Calculated properties

Compound & Symmetry & Case & Method & Remark & Result \\
\hline
Sr2AuSi & Amm2 & - & MACE-MPA-0 (machine-learned potential) & - & atomic volume 29.6 Å³/atom \\
PtAu₃ & Pm3̄m & at the lattice parameters of PtPd₃ & PET-MAD-S 1.6 (machine-learned potential) & - & lowest zone-centre optic mode frequency (negative when imaginary) 137.4 cm-1 \\
TiMoNbIr & F4̄3m & - & SevenNet-0 (machine-learned potential) & - & ΔHf -0.46 eV/atom \\
Zn₃HgSe₄ & Amm2 & - & r²SCAN+D3(BJ) & doubtful: it includes the strain energy of another functional's geometry & ΔHf -0.61 eV/atom \\
Zn₅Se₄Te & R3m & - & r2SCAN & - & lowest zone-centre optic mode frequency (negative when imaginary) 34.84 cm-1; lattice thermal conductivity at room temperature, averaged over x, y and z 11.78 W m⁻¹ K⁻¹; in-plane (⊥ c) lattice thermal conductivity at room temperature 12.98 W m⁻¹ K⁻¹; orientation-averaged phonon thermal conductivity at room temperature for isotopically pure material 12.39 W m⁻¹ K⁻¹ \\
MgLi₂SnS₄ & I4̄2m & - & HSE06 & - & D_calc 2.683 g/cm³; avg. NN distance rNN 2.416 Å; cell parameter a 5.568 Å; unit-cell parameter c 11.38 Å; average nearest-neighbor distance around Li (CN = 4) 2.426 Å \\
KHg₂GaTe₄ & I4̄2m & - & r2SCAN & - & atomic volume 35.5 Å³/atom \\
Sr₂CuZn & R3m & - & r²SCAN+D3(BJ) & - & atomic volume 31.9 Å³/atom \\